Computed values

CoLiF4(010) surface in P21/c, No. 14, thickness t = 4.8 Å by DFT-PBE (remark: not the ground state) → electron affinity 7.50 eV
BiSbSe2Te in R-3m, No. 166, nanosheet, layer number N = 1 by hybrid DFT (HSE06) (remark: doubtful) → electron affinity 4.63 eV